Computed values

Within r2SCAN, Zr2Rh5InB2 (P4/mbm) is found to have a worst-axis ρ0λ of 54.3 ×10⁻¹⁶ Ω m². Within r2SCAN, LiEu2(CN2)Br3 (Fd-3m) is found to have a magnetic moment on the europium atom of 6.78 Bohr magnetons. PdAuZn6 (P4/mmm) was studied in r2SCAN, where its volume-normalized absorption cross section of a small nanosphere in water (400–700 nm) equals 15 μm²/μm³ and its volume-normalized absorption cross section of a small nanosphere in water (700–1350 nm) equals 2.4 μm²/μm³. Within r2SCAN+U, Bi2FePd3O8 (P-1) is found to have a magnetic moment per atom of 0.3 Bohr magnetons per atom.